First-principles data

crystal  case  functional  remark  result
SnS<sub>2</sub> under PtSSe (Se-Pt-S from the bottom), AbC BaC-stacked bilayer  sites lettered from the bottom, anions in capitals, strained to a common lattice  r2SCAN+rVV10  not checked against measurements  energy relative to AbC AcB stacking 11.02 meV per unit cell; interlayer spacing between the facing atomic planes 3.153 Å; electrostatic potential step (vacuum above minus below) -855.8 mV; interlayer shear mode of rigid layers 14.8 cm-1; interlayer breathing mode of rigid layers 27.0 cm-1; electron transfer from the lower layer to the upper 2.83 ×10¹² cm⁻²
reaction Ru(EtCp)(dmpd)* → Ru(CH3C(CH)CHC(CH2)CH3)(EtCp)* + H* on Ru(10-15) precovered with 5.9 CO per nm²  1.69 nm² cell, dmpd: 2,4-dimethylpentadienyl  harmonic transition-state theory on optB88-vdW//rev-vdW-DF2  the same calculation in rev-vdW-DF2 missed its lab check on clean surfaces' barriers; the barrier may be too high, as the path starts above the reactants' lowest state; may be too fast, as any rise to the separated fragments isn't counted  log10 of the forward rate constant in s⁻¹ (200 °C) 12.2; log10 of the forward rate constant in s⁻¹ (300 °C) 12.6; log10 of the forward rate constant in s⁻¹ (400 °C) 12.9
gas-phase dissociative electron attachment e⁻ + YCl3(OMe2) → YCl2(OMe2)⁻ (as loosely held pieces) + Cl  -  CCSD(T)//ωB97X-D3(BJ)  not checked against measurements  thermochemical threshold energy at 0 K 4.97 eV
Si-site P complexed with H in the vicinity of the Si(001)–Si<sub>4</sub>O<sub>5</sub>N<sub>2</sub> interface  1.0 Å into the Si from interface 1  HISS  one site in one model; a metastable level in HSE06; the same calculation in HSE06 missed its lab check  transition level above valence band of Si (+2/+1) 0.52 eV; transition level above valence band of Si (+1/0) 0.02 eV
wurtzite gallium mononitride  sulfur on the nitrogen site paired with the gallium vacancy, charge +1, spin 3/2, about C3v symmetry, nucleus: Ga with 4 N at 1.94 to 1.98 Å, 4.95 Å from the atom with the most spin  PBEsol on HSE06 geometries  the ground state is unsure; the isotropic part lacks core polarization  isotropic ⁶⁹Ga hyperfine coupling a -3.06 MHz; axial ⁶⁹Ga hyperfine coupling b (A∥ = a + 2b) 0.11 MHz
Sb_5 on ML 1T-SnS<sub>2</sub>  lowest heaped or upright form  r2SCAN+rVV10  -  shortest Sb-Sb distance within the cluster 2.82 Å; shortest distance to a surface S atom 2.53 Å; net Bader charge on the cluster 0.69 e; net Hirshfeld spin moment on the cluster 0.0 μB; adhesion energy against the free cluster frozen in this shape (positive if bound) 1.19 eV
gas-phase protolysis Ti(N(CH3)2)3Cp + N2H4 → Ti(N(CH3)2)2(NH2NH)Cp + HN(CH3)2  -  ωB97X-D3(BJ)  -  Ti-N distance (reacting bond in the first reactant) 1.91 Å; Ti-N Mayer bond order (reacting bond in the first reactant) 1.00; Hirshfeld charge on the Ti in the first reactant 0.44 e; H-N distance (reacting bond in the second reactant) 1.02 Å; H-N Mayer bond order (reacting bond in the second reactant) 0.99
diamond (carbon)  boron interstitial defect, net spin 1 μB at charge 0 and 0 μB at charge -1  HSE06  the same atoms are lower as another defect; may be a broken-symmetry spin state; it has rearranged away from the named sites  mass-weighted displacement ΔQ between the charge states (0/-1) 1.13 amu^½ Å; largest displacement of an atom between the charge states (0/-1) 0.17 Å